DFT results

- dissociation of adsorbed CCCCC to adsorbed CCCC and C on the Al termination of γ-TiAl(110): harmonic transition-state theory on rev-vdW-DF2 (remark: this method missed its lab check on barriers; the saddle has no imaginary mode on a rigid slab) log10(k_f/s⁻¹) at 200 °C -5.1, log10(k_f/s⁻¹) at 300 °C -1.8, log10(k_f/s⁻¹) at 400 °C 0.5, log10(k_rev/s⁻¹) at 300 °C, per site at unit coverages 2.2
- Langmuir–Hinshelwood step RuCl2(CO)3* + AlH3* → RuCl(CO)3* + AlH3Cl* on Ru(0001): harmonic transition-state theory on r2SCAN+rVV10//rev-vdW-DF2 (remark: the same calculation in rev-vdW-DF2 missed its lab check on barriers; the saddle has no imaginary mode on a rigid slab; the saddle is mainly another motion than the bond's breaking) log10 of the forward rate constant in site⁻¹ s⁻¹ at 200 °C and unit coverages 9.3, log10 of the forward rate constant in site⁻¹ s⁻¹ at 300 °C and unit coverages 9.8, log10 of the forward rate constant in site⁻¹ s⁻¹ at 400 °C and unit coverages 10.2, log10(k_rev/s⁻¹) at 300 °C, per site at unit coverages -1.4